First-principles data

protonolysis reaction GaF3(g) + CH3SH(g) → Ga(CH3S)F2(g) + HF(g)
functional: ωB97X-D3(BJ)
internuclear separation of the reacting Ga–F bond in the first reactant: 1.73 Å
Mayer bond index for the Ga-F bond that reacts in the first reactant: 1.06
atomic charge of Ga in the first reactant from Hirshfeld population analysis: 0.83 e
R_H–S (reacting bond in reactant 2): 1.34 Å
second-reactant Mayer bond order for the H–S bond that undergoes reaction: 0.98